DFT results

LDA gives a neutral Ge vacancy in HfNiGe (F-43m) (24-atom cell, from the pure elements) (remark: doubtful: it includes the strain energy of another functional's geometry) a formation energy of 4.81 eV.
LDA gives a neutral Hf vacancy in HfIrRh2 (P4/mmm) (32-atom cell, from the pure elements) a formation energy of 6.18 eV.
AM05 predicts that a Te_{Zn}^× center (next to 2 S and 2 Te) in S1 Te2 Zn3 (C222, orthorhombic) (vs. pure elements, 24 atoms/cell) (remark: doubtful: it includes the strain energy of another functional's geometry) has a formation energy of 1.83 eV.
r2SCAN+rVV10 predicts that a neutral Ta-on-Fe antisite in TiTaFeCo (F-43m) (32-atom cell, from the pure elements) (remark: doubtful: it includes the strain energy of another functional's geometry) has a formation energy of 1.22 eV.
r2SCAN+SOC predicts that a V_{Rh}^× center (5-fold site) in Ga1 La2 Rh3 Si4 (P-4m2, tetragonal) (vs. pure elements, 30 atoms/cell) (remark: doubtful: it includes the strain energy of another functional's geometry) has a formation energy of 2.41 eV.
SevenNet-l3i5 (machine-learned potential) predicts that a neutral Y-on-Au antisite (8-fold site) in Y5RhAu4 (P4/mmm) (40-atom cell, from the pure elements) has a formation energy of 2.53 eV.
LDA gives a V_{Cs}^× center in Cs1 K1 Sn1 Zn1 (Ama2, orthorhombic) (vs. pure elements, 32 atoms/cell) (remark: doubtful: it includes the strain energy of another functional's geometry) a formation energy of 1.19 eV.
SevenNet-l3i5 (machine-learned potential) predicts that a V_{Sr}^× center in Pd6 Sr1 Ti1 (P4/mmm, tetragonal) (vs. pure elements, 32 atoms/cell) has a formation energy of 2.67 eV.